optB88-vdW predicts that neutral antisite tin on the platinum sublattice (next to 6 Se) in monoclinic SnPt2S2Se4 (Cm) (36-atom cell, from the pure elements) (remark: doubtful: it includes the strain energy of another functional's geometry) has a formation energy of 0.41 eV.
DFT-r2SCAN predicts that neutral lithium in an interstitial position in trigonal CsLaPbF6 (P3) (27-atom cell, from the pure elements) has a formation energy of 0.01 eV.
r2SCAN+rVV10+SOC gives a neutral vacant lead site (site 3 of 3) in triclinic Pb3SnSSe3 (P1) (32-atom cell, from the pure elements) (remark: doubtful: it includes the strain energy of another functional's geometry) a formation energy of 1.67 eV.
DFT-r2SCAN gives a neutral Hf interstitial in BaHfAs2 (P63/mmc) (32-atom cell, from the pure elements) a formation energy of 2.02 eV.
DFT-HSE06 gives a neutral rhodium self-interstitial in tetragonal YRhPtSi2 (I-4m2) (25-atom cell, from the pure elements) (remark: doubtful: it includes the strain energy of another functional's geometry) a formation energy of 1.34 eV.
MACE-MPA-0 (machine-learned potential) gives a neutral vacant platinum site in hexagonal Pt3Pd3Zn (P63/m) (28-atom cell, from the pure elements) a formation energy of 1.00 eV.
DFT-PBEsol gives a neutral vacant titanium site in trigonal Ti6Sn2O (P-3m1) (27-atom cell, from the pure elements) a formation energy of 1.62 eV.
DFT-PBEsol gives a neutral yttrium self-interstitial in rhombohedral Y8Ge3TeSe4 (R-3m) (32-atom cell, from the pure elements) a formation energy of 4.24 eV.